Computed values

## LaZr2Ir2 (space group I4/mmm), under 2 GPa
MS2 results
calculated band-gap energy: 0.0 eV

## ZrSnPtS6 (space group P3m1), shear strain of +0.75% between the [1-100] and [0001] directions
r2SCAN+D3(BJ) results
mean nearest-neighbor separation: 2.504 angstrom
min. Pt–1NN distance: 2.403 angstrom
longest center-to-vertex distance in the Pt coordination polyhedron: 2.405 angstrom